Relaxed structures from a DFT study of these cases:
- a 2-atom In cluster on bare rutile TiO2(110)
- a single In adatom on bare rutile TiO2(110)
- a 3-atom In cluster on bare rutile TiO2(110)
- a 4-atom In cluster on bare rutile TiO2(110)
- a 5-atom In cluster on bare rutile TiO2(110)
- a 6-atom In cluster on bare rutile TiO2(110)

They can include metastable forms and reference structures, such as a clean host or a free molecule. Learned potentials proposed many of the starting structures, and made any amorphous part.

A slab (H12In5O78Ti36, net moment 4.5 μB), relaxed in r2SCAN+rVV10 with the first 54 atoms held:
131
Lattice="10.9719 0 0 3.3121 10.4601 0 0 0 28.6" pbc="T T F"
H 0.693 0.504 2
H 3.074 2.247 2
H 5.455 3.991 2
H 7.836 5.734 2
H 10.216 7.477 2
H 12.597 9.221 2
H 6.2 1.511 2.433
O 2.484 1.582 2.391
O 4.865 3.325 2.391
H 8.581 3.255 2.433
H 10.962 4.998 2.433
O 7.245 5.068 2.391
H 2.371 6.741 2.433
O 9.626 6.812 2.391
H 4.751 8.485 2.433
O 12.007 8.555 2.391
H 7.132 10.228 2.433
O 3.415 10.298 2.391
O 6.676 0.872 3.001
O 9.057 2.615 3.001
O 11.438 4.358 3.001
O 2.846 6.102 3.001
O 5.227 7.845 3.001
O 7.608 9.588 3.001
Ti 0 0 4.27
Ti 5.486 0 4.27
O 9.032 0.152 4.27
O 4.321 1.591 4.27
Ti 2.381 1.743 4.27
Ti 7.867 1.743 4.27
O 11.413 1.895 4.27
O 6.701 3.335 4.27
Ti 4.761 3.487 4.27
Ti 10.247 3.487 4.27
O 2.821 3.639 4.27
O 9.082 5.078 4.27
Ti 1.656 5.23 4.27
Ti 7.142 5.23 4.27
O 5.202 5.382 4.27
O 11.463 6.822 4.27
Ti 4.037 6.973 4.27
Ti 9.523 6.973 4.27
O 7.583 7.125 4.27
O 2.871 8.565 4.27
Ti 6.417 8.717 4.27
Ti 11.903 8.717 4.27
O 9.964 8.869 4.27
O 5.252 10.308 4.27
O 6.676 0.872 5.538
O 9.057 2.615 5.538
O 11.438 4.358 5.538
O 2.846 6.102 5.538
O 5.227 7.845 5.538
O 7.608 9.588 5.538
O 2.39 1.74 6.316
O 4.774 3.487 6.313
O 7.149 5.224 6.312
O 9.535 6.974 6.313
O 11.918 8.714 6.311
O 3.33 10.458 6.314
Ti 1.196 0.871 7.478
Ti 3.591 2.612 7.471
Ti 5.961 4.35 7.485
Ti 11.451 4.364 7.505
Ti 8.338 6.093 7.458
Ti 10.737 7.849 7.467
Ti 7.614 9.582 7.51
Ti 13.107 9.597 7.481
O 8.632 0.709 7.571
Ti 6.686 0.873 7.57
O 4.746 1.028 7.557
O 11.013 2.454 7.587
Ti 9.062 2.615 7.599
O 7.122 2.771 7.572
O 2.414 4.193 7.58
O 9.498 4.512 7.563
O 4.798 5.939 7.577
Ti 2.866 6.104 7.572
O 11.882 6.256 7.564
O 7.183 7.684 7.581
Ti 5.223 7.842 7.563
O 3.293 7.999 7.567
O 9.564 9.422 7.58
O 5.672 9.742 7.575
O 2.415 1.726 8.862
O 4.781 3.473 8.87
O 7.151 5.235 8.863
O 9.544 6.94 8.862
O 11.928 8.702 8.858
O 3.316 10.45 8.864
O 6.685 0.885 9.601
O 9.054 2.628 9.619
O 11.426 4.393 9.579
O 2.856 6.118 9.619
O 5.198 7.848 9.636
O 7.599 9.626 9.567
Ti 2.411 1.74 10.638
Ti 9.547 6.944 10.625
Ti 4.807 3.527 10.668
Ti 7.069 5.22 10.65
Ti 6.335 8.838 10.733
Ti 11.966 8.775 10.653
Ti 14.22 10.445 10.666
Ti 10.341 3.417 10.793
Ti 1.768 5.193 10.769
Ti 8.913 10.394 10.805
O 11.471 1.897 10.986
O 2.813 3.605 10.978
O 9.972 8.813 10.971
O 5.232 10.364 11.016
O 9.023 0.164 11.086
O 4.278 1.612 11.136
Ti 7.855 1.775 11.083
O 6.7 3.371 11.12
O 9.036 5.123 11.123
O 5.186 5.38 11.108
O 11.436 6.86 11.113
O 7.636 7.144 11.06
O 2.877 8.592 11.138
Ti 4.08 7.018 11.158
O 6.605 0.856 12.153
O 9.098 2.657 12.184
O 11.34 4.42 12.209
O 2.757 6.095 12.199
O 5.368 7.855 12.206
O 7.62 9.592 12.186
In 7.359 7.709 13.281
In 9.325 4.407 13.376
In 11.888 6.378 13.361
In 4.711 1.007 13.5
In 9.347 6.593 15.488

A slab (H12In5O78Ti36, net moment 3.2 μB), relaxed in PBEsol with the first 54 atoms held:
131
Lattice="10.9719 0 0 3.3121 10.4601 0 0 0 28.6" pbc="T T F"
H 0.693 0.504 2
H 3.074 2.247 2
H 5.455 3.991 2
H 7.836 5.734 2
H 10.216 7.477 2
H 12.597 9.221 2
H 6.2 1.511 2.433
O 2.484 1.582 2.391
O 4.865 3.325 2.391
H 8.581 3.255 2.433
H 10.962 4.998 2.433
O 7.245 5.068 2.391
H 2.371 6.741 2.433
O 9.626 6.812 2.391
H 4.751 8.485 2.433
O 12.007 8.555 2.391
H 7.132 10.228 2.433
O 3.415 10.298 2.391
O 6.676 0.872 3.001
O 9.057 2.615 3.001
O 11.438 4.358 3.001
O 2.846 6.102 3.001
O 5.227 7.845 3.001
O 7.608 9.588 3.001
Ti 0 0 4.27
Ti 5.486 0 4.27
O 9.032 0.152 4.27
O 4.321 1.591 4.27
Ti 2.381 1.743 4.27
Ti 7.867 1.743 4.27
O 11.413 1.895 4.27
O 6.701 3.335 4.27
Ti 4.761 3.487 4.27
Ti 10.247 3.487 4.27
O 2.821 3.639 4.27
O 9.082 5.078 4.27
Ti 1.656 5.23 4.27
Ti 7.142 5.23 4.27
O 5.202 5.382 4.27
O 11.463 6.822 4.27
Ti 4.037 6.973 4.27
Ti 9.523 6.973 4.27
O 7.583 7.125 4.27
O 2.871 8.565 4.27
Ti 6.417 8.717 4.27
Ti 11.903 8.717 4.27
O 9.964 8.869 4.27
O 5.252 10.308 4.27
O 6.676 0.872 5.538
O 9.057 2.615 5.538
O 11.438 4.358 5.538
O 2.846 6.102 5.538
O 5.227 7.845 5.538
O 7.608 9.588 5.538
O 2.39 1.724 6.315
O 4.792 3.483 6.315
O 7.153 5.207 6.317
O 9.551 6.963 6.313
O 11.92 8.697 6.314
O 3.346 10.454 6.316
O 8.638 0.702 7.545
Ti 1.217 0.849 7.491
Ti 6.689 0.85 7.535
Ti 3.591 2.605 7.451
Ti 5.983 4.337 7.491
Ti 11.446 4.335 7.539
Ti 2.876 6.095 7.541
Ti 8.349 6.091 7.456
O 7.187 7.674 7.545
Ti 10.743 7.822 7.477
O 9.571 9.415 7.546
Ti 7.631 9.576 7.535
Ti 13.116 9.582 7.456
O 4.746 1.021 7.564
O 11.02 2.444 7.552
Ti 9.082 2.604 7.554
O 7.126 2.768 7.599
O 2.426 4.188 7.568
O 9.504 4.509 7.565
O 4.807 5.929 7.553
O 11.886 6.253 7.606
Ti 5.239 7.824 7.552
O 3.297 7.998 7.564
O 5.676 9.74 7.6
O 10.959 0.001 8.873
O 2.413 1.742 8.864
O 4.765 3.465 8.864
O 7.157 5.252 8.873
O 9.52 6.96 8.853
O 11.929 8.725 8.853
O 6.69 0.825 9.579
O 9.097 2.6 9.602
O 11.421 4.304 9.597
O 2.913 6.108 9.601
O 5.24 7.81 9.598
O 7.659 9.569 9.581
Ti 2.394 1.705 10.642
Ti 4.805 3.471 10.642
Ti 1.666 5.22 10.619
Ti 9.5 6.901 10.633
Ti 11.99 8.725 10.633
Ti 7.852 1.822 10.724
Ti 7.177 5.244 10.663
Ti 6.349 8.755 10.723
Ti 14.271 10.438 10.663
Ti 8.928 10.286 10.94
O 6.704 3.342 10.981
O 2.842 3.621 11.04
O 11.479 6.81 11.02
O 5.255 10.315 10.979
O 9.036 0.117 11.125
O 11.487 1.856 11.101
Ti 10.276 3.435 11.149
O 9.09 5.066 11.075
O 5.228 5.308 11.101
O 7.625 7.119 11.125
O 2.891 8.562 11.075
O 10.044 8.77 11.074
O 4.291 1.644 11.176
Ti 4.079 6.932 11.151
O 6.652 0.849 12.18
O 9.034 2.535 12.16
O 11.524 4.396 12.205
O 2.795 6.039 12.21
O 5.321 7.849 12.157
O 7.65 9.615 12.184
In 2.58 3.971 13.375
In 11.702 6.503 13.362
In 8.551 0.723 13.524
In 4.737 1.043 13.541
In 7.192 7.765 13.526

A slab (H12In5O78Ti36, net moment 3.3 μB), relaxed in rev-vdW-DF2 with the first 54 atoms held:
131
Lattice="10.9719 0 0 3.3121 10.4601 0 0 0 28.6" pbc="T T F"
H 0.693 0.504 2
H 3.074 2.247 2
H 5.455 3.991 2
H 7.836 5.734 2
H 10.216 7.477 2
H 12.597 9.221 2
H 6.2 1.511 2.433
O 2.484 1.582 2.391
O 4.865 3.325 2.391
H 8.581 3.255 2.433
H 10.962 4.998 2.433
O 7.245 5.068 2.391
H 2.371 6.741 2.433
O 9.626 6.812 2.391
H 4.751 8.485 2.433
O 12.007 8.555 2.391
H 7.132 10.228 2.433
O 3.415 10.298 2.391
O 6.676 0.872 3.001
O 9.057 2.615 3.001
O 11.438 4.358 3.001
O 2.846 6.102 3.001
O 5.227 7.845 3.001
O 7.608 9.588 3.001
Ti 0 0 4.27
Ti 5.486 0 4.27
O 9.032 0.152 4.27
O 4.321 1.591 4.27
Ti 2.381 1.743 4.27
Ti 7.867 1.743 4.27
O 11.413 1.895 4.27
O 6.701 3.335 4.27
Ti 4.761 3.487 4.27
Ti 10.247 3.487 4.27
O 2.821 3.639 4.27
O 9.082 5.078 4.27
Ti 1.656 5.23 4.27
Ti 7.142 5.23 4.27
O 5.202 5.382 4.27
O 11.463 6.822 4.27
Ti 4.037 6.973 4.27
Ti 9.523 6.973 4.27
O 7.583 7.125 4.27
O 2.871 8.565 4.27
Ti 6.417 8.717 4.27
Ti 11.903 8.717 4.27
O 9.964 8.869 4.27
O 5.252 10.308 4.27
O 6.676 0.872 5.538
O 9.057 2.615 5.538
O 11.438 4.358 5.538
O 2.846 6.102 5.538
O 5.227 7.845 5.538
O 7.608 9.588 5.538
O 2.394 1.719 6.325
O 4.794 3.478 6.325
O 7.156 5.203 6.326
O 9.553 6.956 6.32
O 11.925 8.694 6.32
O 3.348 10.45 6.326
Ti 1.209 0.861 7.512
Ti 3.583 2.615 7.472
Ti 5.973 4.348 7.512
Ti 8.34 6.101 7.477
Ti 10.733 7.835 7.493
Ti 13.108 9.593 7.478
O 8.64 0.699 7.567
Ti 6.684 0.858 7.561
O 4.747 1.019 7.584
O 11.023 2.441 7.583
Ti 9.077 2.611 7.585
O 7.127 2.765 7.614
O 2.428 4.186 7.582
Ti 11.441 4.343 7.563
O 9.505 4.507 7.595
O 4.809 5.925 7.583
Ti 2.87 6.1 7.566
O 11.887 6.252 7.62
O 7.189 7.672 7.567
Ti 5.234 7.83 7.582
O 3.298 7.996 7.597
O 9.572 9.412 7.575
Ti 7.625 9.583 7.562
O 5.677 9.738 7.613
O 10.961 0.002 8.905
O 2.413 1.745 8.898
O 4.763 3.464 8.898
O 7.156 5.251 8.905
O 9.521 6.965 8.881
O 11.925 8.725 8.881
O 6.696 0.821 9.624
O 9.096 2.591 9.648
O 11.43 4.307 9.64
O 2.906 6.103 9.645
O 5.248 7.808 9.643
O 7.662 9.559 9.626
Ti 2.402 1.703 10.684
Ti 4.803 3.462 10.684
Ti 1.668 5.215 10.68
Ti 7.18 5.24 10.704
Ti 9.5 6.907 10.67
Ti 11.984 8.726 10.67
Ti 14.275 10.434 10.704
Ti 7.858 1.808 10.784
Ti 6.359 8.745 10.783
O 6.705 3.336 11.037
O 5.261 10.312 11.037
Ti 8.916 10.3 11.005
O 2.847 3.614 11.109
O 9.098 5.065 11.119
O 11.48 6.809 11.072
O 2.889 8.553 11.12
O 10.04 8.775 11.124
O 9.04 0.12 11.183
O 4.303 1.627 11.221
O 11.489 1.856 11.154
Ti 10.281 3.438 11.216
O 5.226 5.305 11.154
Ti 4.073 6.928 11.218
O 7.621 7.116 11.183
O 9.04 2.543 12.239
O 5.31 7.847 12.235
O 6.663 0.842 12.257
O 11.521 4.397 12.285
O 2.796 6.042 12.292
O 7.653 9.602 12.262
In 11.665 6.552 13.445
In 2.582 3.965 13.481
In 8.603 0.729 13.627
In 7.169 7.718 13.628
In 4.761 1.011 13.665

A slab (H12In5O78Ti36, net moment 3.1 μB), relaxed in PBEsol with the first 54 atoms held:
131
Lattice="10.9719 0 0 3.3121 10.4601 0 0 0 28.6" pbc="T T F"
H 0.693 0.504 2
H 3.074 2.247 2
H 5.455 3.991 2
H 7.836 5.734 2
H 10.216 7.477 2
H 12.597 9.221 2
H 6.2 1.511 2.433
O 2.484 1.582 2.391
O 4.865 3.325 2.391
H 8.581 3.255 2.433
H 10.962 4.998 2.433
O 7.245 5.068 2.391
H 2.371 6.741 2.433
O 9.626 6.812 2.391
H 4.751 8.485 2.433
O 12.007 8.555 2.391
H 7.132 10.228 2.433
O 3.415 10.298 2.391
O 6.676 0.872 3.001
O 9.057 2.615 3.001
O 11.438 4.358 3.001
O 2.846 6.102 3.001
O 5.227 7.845 3.001
O 7.608 9.588 3.001
Ti 0 0 4.27
Ti 5.486 0 4.27
O 9.032 0.152 4.27
O 4.321 1.591 4.27
Ti 2.381 1.743 4.27
Ti 7.867 1.743 4.27
O 11.413 1.895 4.27
O 6.701 3.335 4.27
Ti 4.761 3.487 4.27
Ti 10.247 3.487 4.27
O 2.821 3.639 4.27
O 9.082 5.078 4.27
Ti 1.656 5.23 4.27
Ti 7.142 5.23 4.27
O 5.202 5.382 4.27
O 11.463 6.822 4.27
Ti 4.037 6.973 4.27
Ti 9.523 6.973 4.27
O 7.583 7.125 4.27
O 2.871 8.565 4.27
Ti 6.417 8.717 4.27
Ti 11.903 8.717 4.27
O 9.964 8.869 4.27
O 5.252 10.308 4.27
O 6.676 0.872 5.538
O 9.057 2.615 5.538
O 11.438 4.358 5.538
O 2.846 6.102 5.538
O 5.227 7.845 5.538
O 7.608 9.588 5.538
O 2.39 1.737 6.319
O 4.777 3.485 6.318
O 7.152 5.22 6.317
O 9.538 6.973 6.314
O 11.918 8.71 6.315
O 3.334 10.459 6.318
Ti 1.2 0.871 7.485
Ti 3.585 2.611 7.468
Ti 5.963 4.354 7.478
Ti 11.443 4.36 7.502
Ti 8.344 6.1 7.461
Ti 10.732 7.846 7.474
Ti 7.617 9.586 7.511
Ti 13.11 9.591 7.468
O 8.634 0.706 7.567
Ti 6.689 0.873 7.57
O 4.743 1.029 7.552
O 11.019 2.452 7.579
Ti 9.062 2.61 7.607
O 7.121 2.773 7.577
O 2.42 4.19 7.57
O 9.5 4.515 7.56
O 4.803 5.936 7.573
Ti 2.862 6.101 7.575
O 11.882 6.258 7.561
O 7.185 7.681 7.571
Ti 5.226 7.84 7.565
O 3.293 8.002 7.564
O 9.564 9.418 7.573
O 5.669 9.744 7.571
O 2.419 1.73 8.86
O 4.777 3.47 8.872
O 7.15 5.237 8.861
O 9.545 6.942 8.862
O 11.931 8.704 8.86
O 3.311 10.451 8.864
O 6.682 0.873 9.583
O 9.065 2.623 9.601
O 11.432 4.382 9.564
O 2.851 6.115 9.594
O 5.208 7.848 9.613
O 7.602 9.623 9.557
Ti 2.423 1.744 10.643
Ti 7.08 5.226 10.643
Ti 9.55 6.944 10.638
Ti 11.96 8.764 10.648
Ti 4.779 3.502 10.662
Ti 6.328 8.84 10.744
Ti 14.232 10.455 10.659
Ti 10.354 3.411 10.799
Ti 1.765 5.199 10.774
Ti 8.917 10.385 10.805
O 11.47 1.884 11.001
O 2.816 3.61 10.992
O 9.989 8.816 10.984
O 5.222 10.357 11.024
O 9.035 0.156 11.063
Ti 7.859 1.778 11.068
O 6.693 3.375 11.074
O 9.022 5.111 11.111
O 5.195 5.362 11.078
O 11.449 6.871 11.122
Ti 4.081 7.01 11.131
O 7.633 7.123 11.062
O 2.879 8.599 11.103
O 4.29 1.619 11.153
O 6.62 0.86 12.136
O 9.089 2.663 12.17
O 11.347 4.415 12.182
O 2.771 6.098 12.175
O 5.366 7.847 12.18
O 7.623 9.578 12.169
In 7.368 7.684 13.288
In 9.314 4.443 13.36
In 11.898 6.373 13.39
In 4.742 0.97 13.526
In 9.361 6.622 15.444

A slab (H12In5O78Ti36, net moment 3 μB), relaxed in rev-vdW-DF2 with the first 54 atoms held:
131
Lattice="10.9719 0 0 3.3121 10.4601 0 0 0 28.6" pbc="T T F"
H 0.693 0.504 2
H 3.074 2.247 2
H 5.455 3.991 2
H 7.836 5.734 2
H 10.216 7.477 2
H 12.597 9.221 2
H 6.2 1.511 2.433
O 2.484 1.582 2.391
O 4.865 3.325 2.391
H 8.581 3.255 2.433
H 10.962 4.998 2.433
O 7.245 5.068 2.391
H 2.371 6.741 2.433
O 9.626 6.812 2.391
H 4.751 8.485 2.433
O 12.007 8.555 2.391
H 7.132 10.228 2.433
O 3.415 10.298 2.391
O 6.676 0.872 3.001
O 9.057 2.615 3.001
O 11.438 4.358 3.001
O 2.846 6.102 3.001
O 5.227 7.845 3.001
O 7.608 9.588 3.001
Ti 0 0 4.27
Ti 5.486 0 4.27
O 9.032 0.152 4.27
O 4.321 1.591 4.27
Ti 2.381 1.743 4.27
Ti 7.867 1.743 4.27
O 11.413 1.895 4.27
O 6.701 3.335 4.27
Ti 4.761 3.487 4.27
Ti 10.247 3.487 4.27
O 2.821 3.639 4.27
O 9.082 5.078 4.27
Ti 1.656 5.23 4.27
Ti 7.142 5.23 4.27
O 5.202 5.382 4.27
O 11.463 6.822 4.27
Ti 4.037 6.973 4.27
Ti 9.523 6.973 4.27
O 7.583 7.125 4.27
O 2.871 8.565 4.27
Ti 6.417 8.717 4.27
Ti 11.903 8.717 4.27
O 9.964 8.869 4.27
O 5.252 10.308 4.27
O 6.676 0.872 5.538
O 9.057 2.615 5.538
O 11.438 4.358 5.538
O 2.846 6.102 5.538
O 5.227 7.845 5.538
O 7.608 9.588 5.538
O 0.018 0.001 6.329
O 2.388 1.74 6.329
O 4.775 3.487 6.328
O 7.152 5.225 6.328
O 9.536 6.975 6.328
O 11.914 8.712 6.328
Ti 1.2 0.871 7.506
Ti 3.583 2.613 7.491
Ti 5.963 4.356 7.497
Ti 11.442 4.36 7.516
Ti 8.345 6.101 7.489
Ti 10.729 7.846 7.5
Ti 7.617 9.588 7.525
Ti 13.107 9.591 7.49
O 8.633 0.707 7.597
Ti 6.687 0.875 7.6
O 4.74 1.031 7.573
O 11.017 2.452 7.606
O 7.118 2.775 7.598
O 2.418 4.191 7.593
O 9.499 4.517 7.582
O 4.802 5.936 7.599
Ti 2.859 6.103 7.607
O 11.877 6.258 7.579
O 7.186 7.682 7.594
Ti 5.228 7.84 7.598
O 3.292 8.005 7.587
O 9.563 9.419 7.596
O 5.668 9.747 7.59
Ti 9.061 2.611 7.66
O 2.417 1.732 8.893
O 4.777 3.472 8.904
O 7.154 5.236 8.898
O 9.544 6.943 8.907
O 11.927 8.701 8.896
O 3.313 10.451 8.9
O 6.674 0.877 9.625
O 9.056 2.635 9.645
O 11.426 4.39 9.606
O 2.835 6.121 9.628
O 5.219 7.851 9.648
O 7.603 9.623 9.596
Ti 2.414 1.751 10.686
Ti 4.777 3.51 10.7
Ti 7.09 5.227 10.689
Ti 9.549 6.946 10.696
Ti 11.951 8.76 10.692
Ti 14.237 10.456 10.703
Ti 1.75 5.22 10.84
Ti 6.355 8.84 10.802
Ti 10.357 3.443 10.866
Ti 8.911 10.404 10.864
O 2.813 3.616 11.041
O 9.982 8.822 11.042
O 9.032 0.156 11.109
Ti 7.869 1.783 11.131
O 11.464 1.889 11.05
O 6.69 3.376 11.134
O 5.201 5.372 11.116
O 7.628 7.125 11.134
O 5.227 10.36 11.074
O 4.29 1.621 11.196
O 9.029 5.111 11.182
O 11.451 6.871 11.197
Ti 4.089 7.021 11.171
O 2.873 8.598 11.152
O 6.622 0.863 12.208
O 9.091 2.655 12.243
O 11.357 4.411 12.249
O 2.801 6.088 12.235
O 5.338 7.862 12.244
O 7.613 9.586 12.234
In 7.316 7.699 13.422
In 9.337 4.422 13.493
In 4.731 1.015 13.613
In 12.009 6.4 13.553
In 9.354 6.66 15.609

A slab (H12In6O78Ti36, net moment 1.5 μB), relaxed in r2SCAN+rVV10 with the first 54 atoms held:
132
Lattice="10.9719 0 0 3.3121 10.4601 0 0 0 28.6" pbc="T T F"
H 0.693 0.504 2
H 3.074 2.247 2
H 5.455 3.991 2
H 7.836 5.734 2
H 10.216 7.477 2
H 12.597 9.221 2
H 6.2 1.511 2.433
O 2.484 1.582 2.391
O 4.865 3.325 2.391
H 8.581 3.255 2.433
H 10.962 4.998 2.433
O 7.245 5.068 2.391
H 2.371 6.741 2.433
O 9.626 6.812 2.391
H 4.751 8.485 2.433
O 12.007 8.555 2.391
H 7.132 10.228 2.433
O 3.415 10.298 2.391
O 6.676 0.872 3.001
O 9.057 2.615 3.001
O 11.438 4.358 3.001
O 2.846 6.102 3.001
O 5.227 7.845 3.001
O 7.608 9.588 3.001
Ti 0 0 4.27
Ti 5.486 0 4.27
O 9.032 0.152 4.27
O 4.321 1.591 4.27
Ti 2.381 1.743 4.27
Ti 7.867 1.743 4.27
O 11.413 1.895 4.27
O 6.701 3.335 4.27
Ti 4.761 3.487 4.27
Ti 10.247 3.487 4.27
O 2.821 3.639 4.27
O 9.082 5.078 4.27
Ti 1.656 5.23 4.27
Ti 7.142 5.23 4.27
O 5.202 5.382 4.27
O 11.463 6.822 4.27
Ti 4.037 6.973 4.27
Ti 9.523 6.973 4.27
O 7.583 7.125 4.27
O 2.871 8.565 4.27
Ti 6.417 8.717 4.27
Ti 11.903 8.717 4.27
O 9.964 8.869 4.27
O 5.252 10.308 4.27
O 6.676 0.872 5.538
O 9.057 2.615 5.538
O 11.438 4.358 5.538
O 2.846 6.102 5.538
O 5.227 7.845 5.538
O 7.608 9.588 5.538
O 2.405 1.726 6.311
O 4.787 3.473 6.308
O 7.161 5.219 6.307
O 9.543 6.961 6.314
O 11.928 8.709 6.314
O 3.327 10.437 6.317
Ti 1.199 0.864 7.456
O 11.015 2.436 7.535
Ti 3.602 2.615 7.471
O 2.43 4.186 7.53
Ti 11.454 4.349 7.521
Ti 5.973 4.356 7.487
Ti 8.349 6.08 7.469
Ti 10.738 7.842 7.476
Ti 13.107 9.566 7.501
O 8.637 0.694 7.556
Ti 6.698 0.865 7.555
O 4.741 1.027 7.58
Ti 9.07 2.598 7.621
O 7.122 2.764 7.567
O 9.502 4.508 7.561
O 4.813 5.933 7.555
Ti 2.864 6.091 7.59
O 11.886 6.253 7.553
O 7.193 7.673 7.558
Ti 5.245 7.836 7.631
O 3.297 8 7.584
O 9.571 9.415 7.553
Ti 7.616 9.571 7.561
O 5.678 9.745 7.578
O 4.767 3.495 8.848
O 0.021 0.001 8.872
O 2.37 1.768 8.859
O 7.16 5.222 8.853
O 9.547 6.958 8.861
O 11.908 8.702 8.872
O 11.464 4.324 9.511
O 6.727 0.858 9.558
O 9.082 2.594 9.572
O 2.858 6.062 9.552
O 5.252 7.823 9.583
O 7.63 9.559 9.551
Ti 2.39 1.762 10.638
Ti 9.527 6.948 10.641
Ti 5.424 0.055 10.746
Ti 4.855 3.493 10.659
Ti 7.087 5.214 10.67
Ti 11.896 8.786 10.695
Ti 3.398 10.378 10.664
Ti 10.282 3.498 10.794
Ti 1.679 5.227 10.803
O 4.299 1.596 10.945
Ti 4.129 7.012 10.945
O 9.106 0.128 11.015
Ti 7.845 1.689 11.002
O 6.738 3.316 11.032
O 9.093 5.088 11.047
O 11.455 6.823 11.03
O 7.654 7.1 11.025
O 2.868 8.568 10.962
O 9.995 8.804 11.048
O 5.285 10.348 10.995
O 11.448 1.844 11.058
O 2.858 3.594 11.088
O 5.193 5.362 11.056
Ti 6.485 8.692 11.059
O 11.453 4.334 12.046
O 6.688 0.792 12.108
O 5.241 7.853 12.115
O 7.708 9.603 12.111
O 9.105 2.621 12.188
O 2.808 6.089 12.16
In 12.223 7.285 13.427
In 10.622 1.502 13.518
In 3.466 4.35 13.509
In 8.45 4.439 13.484
In 9.499 9.575 13.617
In 11.413 4.462 14.281

A slab (H12In6O78Ti36, net moment 4.4 μB), relaxed in r2SCAN+rVV10 with the first 54 atoms held:
132
Lattice="10.9719 0 0 3.3121 10.4601 0 0 0 28.6" pbc="T T F"
H 0.693 0.504 2
H 3.074 2.247 2
H 5.455 3.991 2
H 7.836 5.734 2
H 10.216 7.477 2
H 12.597 9.221 2
H 6.2 1.511 2.433
O 2.484 1.582 2.391
O 4.865 3.325 2.391
H 8.581 3.255 2.433
H 10.962 4.998 2.433
O 7.245 5.068 2.391
H 2.371 6.741 2.433
O 9.626 6.812 2.391
H 4.751 8.485 2.433
O 12.007 8.555 2.391
H 7.132 10.228 2.433
O 3.415 10.298 2.391
O 6.676 0.872 3.001
O 9.057 2.615 3.001
O 11.438 4.358 3.001
O 2.846 6.102 3.001
O 5.227 7.845 3.001
O 7.608 9.588 3.001
Ti 0 0 4.27
Ti 5.486 0 4.27
O 9.032 0.152 4.27
O 4.321 1.591 4.27
Ti 2.381 1.743 4.27
Ti 7.867 1.743 4.27
O 11.413 1.895 4.27
O 6.701 3.335 4.27
Ti 4.761 3.487 4.27
Ti 10.247 3.487 4.27
O 2.821 3.639 4.27
O 9.082 5.078 4.27
Ti 1.656 5.23 4.27
Ti 7.142 5.23 4.27
O 5.202 5.382 4.27
O 11.463 6.822 4.27
Ti 4.037 6.973 4.27
Ti 9.523 6.973 4.27
O 7.583 7.125 4.27
O 2.871 8.565 4.27
Ti 6.417 8.717 4.27
Ti 11.903 8.717 4.27
O 9.964 8.869 4.27
O 5.252 10.308 4.27
O 6.676 0.872 5.538
O 9.057 2.615 5.538
O 11.438 4.358 5.538
O 2.846 6.102 5.538
O 5.227 7.845 5.538
O 7.608 9.588 5.538
O 0.028 0 6.306
O 2.39 1.725 6.306
O 4.791 3.488 6.308
O 7.147 5.217 6.311
O 9.54 6.968 6.301
O 11.917 8.707 6.298
Ti 3.58 2.618 7.448
Ti 1.21 0.859 7.498
Ti 9.075 2.617 7.546
O 2.422 4.193 7.549
Ti 5.974 4.344 7.499
O 9.506 4.513 7.542
Ti 8.341 6.103 7.456
Ti 10.736 7.835 7.47
Ti 13.108 9.593 7.456
O 8.636 0.709 7.565
Ti 6.676 0.857 7.563
O 4.741 1.025 7.55
O 11.016 2.449 7.564
O 7.123 2.768 7.581
Ti 11.44 4.348 7.551
O 4.806 5.933 7.569
Ti 2.864 6.099 7.557
O 11.885 6.255 7.568
O 7.183 7.678 7.569
Ti 5.228 7.829 7.56
O 3.293 7.994 7.555
O 9.563 9.418 7.551
Ti 7.628 9.589 7.56
O 5.674 9.742 7.594
O 2.407 1.767 8.841
O 4.762 3.477 8.849
O 9.533 6.956 8.839
O 11.92 8.708 8.82
O 3.32 10.44 8.843
O 7.183 5.22 8.86
O 6.655 0.844 9.574
O 9.088 2.655 9.577
O 11.426 4.358 9.586
O 2.862 6.083 9.594
O 5.203 7.815 9.597
O 7.644 9.613 9.59
Ti 2.438 1.764 10.641
Ti 4.736 3.459 10.648
Ti 9.5 7 10.635
Ti 11.943 8.8 10.619
Ti 7.873 1.679 10.685
Ti 7.201 5.243 10.66
Ti 12.582 5.296 10.689
Ti 6.367 8.834 10.68
Ti 3.307 10.398 10.65
O 9.057 0.181 10.975
O 11.455 1.848 11.043
Ti 10.271 3.334 11.042
O 10.002 8.85 11.046
O 5.261 10.338 10.961
O 4.314 1.601 11.095
O 6.704 3.342 11.075
O 2.814 3.651 11.119
O 5.243 5.344 11.073
Ti 4.133 6.937 11.107
O 11.47 6.859 11.054
O 7.586 7.139 11.079
O 2.855 8.553 11.087
O 9.119 5.154 11.235
Ti 8.815 10.434 11.164
O 6.728 0.946 12.164
O 9.024 2.617 12.158
O 11.459 4.335 12.228
O 2.795 6.073 12.23
O 5.286 7.856 12.174
O 7.583 9.5 12.187
In 7.09 2.835 13.337
In 7.158 7.63 13.321
In 2.48 4.091 13.445
In 12.335 7.422 13.372
In 9.914 5.317 13.497
In 7.558 5.233 15.418
